- tetragonal SnH2 (I4/mmm): GGA-PBEsol average DOS within approximately ±0.2 eV of the Fermi level 0.230 states/eV per atom, average electron speed at the Fermi level 10.46 10⁵ m/s
- monoclinic Y3Sc2InN6 (P2/m), -1.5% uniaxial strain along [100]: GGA-PBEsol maximum first-shell Sc–neighbour separation r_max 2.347 Å, strain averaged over the two transverse directions 0.341 %
- orthorhombic PbCdSe2 (Pmn21): GGA-PBEsol (remark: doubtful: it includes the strain energy of another functional's geometry) formation energy -0.4 eV/atom
- tetragonal TlBi (P4/mmm): vdW-DF average DOS within approximately ±0.4 eV of the Fermi level 0.592 states/eV per atom, maximum zone-centre vibrational frequency of the computational cell 64.07 cm-1